## ordered GaSe0.5S0.5 (Imm2, no. 44), 2D slab, 1L nanosheet
vdW-DF2 results
CBM effective mass: 0.20 m0

## Rb3NbSe3Te (Cmc21, no. 36)
sX-LDA results
computed bandgap energy: 2.06 eV

## Pt3B2 (R-3c, no. 167)
r²SCAN+rVV10 results
remark: doubtful: it includes the strain energy of another functional's geometry
formation energy: -0.24 eV per atom

## Fe2PtPdNi2 (P4/mmm, no. 123), (110) face, 7.4-Å-thick slab
HSE06 results
electronic density of states near the Fermi level (within about 0.2 eV): 0.265 states/eV per atom
spin polarization around the Fermi energy: -30.52 %
highest spin moment of any atom: 3.484 μB

## Ca3Au4Sn (R-3m, no. 166)
rev-vdW-DF2 results
electronic density of states near the Fermi level (within about 0.4 eV): 0.407 states/eV per atom

## MgAg3Ga3 (R-3m, no. 166)
PBEsol results
lowest q = 0 optical phonon frequency ν_opt (minus sign if imaginary): 35.81 cm-1

## InAl3As3Sb (R3m), (11-20) surface, 8.4 Å film
HSE06 results
computed lowest direct band-gap energy E_dir: 1.941 eV

## β-hafnium molybdate, vanadium substituting for Mo, 1 of 8 replaced
PBEsol results
remark: doubtful
computed largest spacing between adjacent energy levels near the Fermi level: 2.739 eV